Formula & Space group & System & Functional & Remark & Result \\
\hline
magnesium acetylide & #136 & +3% biaxial strain in the (100) plane, other dimensions held & r²SCAN & - & strain energy per atom 10.88 meV/atom; average in-plane stress (σ$_{xx}$ + σ$_{yy}$)/2 (tensile > 0) 4.408 GPa \\
Ti$_{3}$Re$_{8}$Al & #156 & +1.5% biaxial strain in the (0001) plane & PET-OMat-S (machine-learned potential) & - & strain energy per atom 7.723 meV/atom; average in-plane stress (σ$_{xx}$ + σ$_{yy}$)/2 (tensile > 0) 4.959 GPa \\
Ti2W7 & P-3m1 & +1.2% uniaxial strain along [1-100] & EAM (force field) & - & strain energy per atom 2.335 meV/atom; uniaxial stress σ (positive in tension) 3.797 GPa \\
PtPd$_{4}$Ag$_{3}$Au & #44 & +2.25% shear strain between [001] and [100] & MACE-MPA-0 (machine-learned potential) & - & strain energy per atom 1.697 meV/atom; shear stress σ$_{s}$ 1.463 GPa \\
CdAl$_{4}$As$_{2}$P$_{2}$S & #6 & +1.5% biaxial strain in the (001) plane & MACE-MPA-0 (machine-learned potential) & - & strain energy per atom 4.819 meV/atom; average in-plane stress (σ$_{xx}$ + σ$_{yy}$)/2 (tensile > 0) 2.232 GPa \\
Cd$_{3}$HgS$_{2}$Se$_{2}$ & #160 & +0.8% biaxial strain in the (11-20) plane & Stillinger-Weber (force field) & - & strain energy per atom 1.180 meV/atom; average in-plane stress (σ$_{xx}$ + σ$_{yy}$)/2 (tensile > 0) 0.901 GPa \\
Sc$_{2}$Hg$_{3}$Sb$_{4}$ & #215 & +3.6% uniaxial strain along [110] & GGA-PBEsol & - & strain energy per atom 3.474 meV/atom; uniaxial stress σ (positive in tension) 1.051 GPa \\
CuHg$_{2}$AlTe$_{4}$ & #31 & -1% uniaxial strain along [100] & PET-OMAD-S+D3(BJ) (machine-learned potential) & - & strain energy per atom 0.396 meV/atom; uniaxial stress σ (positive in tension) -0.426 GPa \\
cubic titanium(IV) sulfide & - & +2.25% shear strain between [001] and [110] & GFN1-xTB (tight binding) & - & strain energy per atom 0.744 meV/atom; shear stress σ$_{s}$ 0.566 GPa \\
ZrTa$_{2}$Fe$_{3}$ & #123 & +2.4% biaxial strain in the (001) plane & EAM (force field) & - & strain energy per atom 6.361 meV/atom; average in-plane stress (σ$_{xx}$ + σ$_{yy}$)/2 (tensile > 0) 3.186 GPa \\
HgZn$_{3}$S$_{3}$Te & #160 & -0.8% biaxial strain in the (0001) plane & r²SCAN & - & strain energy per atom 1.130 meV/atom; average in-plane stress (σ$_{xx}$ + σ$_{yy}$)/2 (tensile > 0) -0.945 GPa \\
Al$_{3}$B$_{2}$Sb$_{5}$ & #119 & -4.5% biaxial strain in the (001) plane & HSE & doubtful: two programs disagree under PBEsol & strain energy per atom 41.86 meV/atom \\